First-principles data

- Ni3CuAl2 (space group Cmmm, #65): r²SCAN plasma frequency 4.48 eV, Fermi-surface rms average of vF 4.67 ×10⁵ m/s, λ × ρ0 12.3 ×10⁻¹⁶ Ω m², min. plasma freq. 3.31 eV, ħω_p (max) 5.48 eV, product of resistivity and electron mean free path along the most favourable axis 8.30 ×10⁻¹⁶ Ω m²
- PtAgAuZn (space group P4mm, #99): r²SCAN plasma frequency 7.43 eV, Fermi-surface rms average of vF 11.5 ×10⁵ m/s, λ × ρ0 10.6 ×10⁻¹⁶ Ω m², min. plasma freq. 7.42 eV, ħω_p (max) 7.44 eV, product of resistivity and electron mean free path along the most favourable axis 10.2 ×10⁻¹⁶ Ω m²
- Sr3Cu2IrO9 (space group P-3m1): r²SCAN plasma frequency 0.67 eV, Fermi-surface rms average of vF 1.21 ×10⁵ m/s, λ × ρ0 168 ×10⁻¹⁶ Ω m², min. plasma freq. 0.21 eV, ħω_p (max) 0.81 eV, product of resistivity and electron mean free path along the most favourable axis 119 ×10⁻¹⁶ Ω m²
- Mg3Zn7Al2 (space group R-3m, #166): r²SCAN plasma frequency 5.88 eV, Fermi-surface rms average of vF 9.47 ×10⁵ m/s, λ × ρ0 14.4 ×10⁻¹⁶ Ω m², min. plasma freq. 5.57 eV, ħω_p (max) 6.03 eV, product of resistivity and electron mean free path along the most favourable axis 14.1 ×10⁻¹⁶ Ω m²